With DFT (LDA), we obtain for Sc6Zn2AlIn3 (I4mm) (remark: doubtful: it includes the strain energy of another functional's geometry) an energy of mixing from Sc3ZnAl2 and Sc3ZnIn2 in the P4/mmm structure of 6.428 meV/atom.